Computed values

r2SCAN+rVV10 on rescaled PBEsol geometries gives the solute Ru on the (100) surface of Cu [Fm-3m] (unreconstructed, with the step along [011], on the vicinal (9 -1 1) surface with terraces 11.4 Å wide, one Ru per 7.6 Å of step, with Ru as an adatom on the terrace) (remark: relaxed with another moment than this method's) a magnetic moment on the Ru atom of 2.1 μ_B.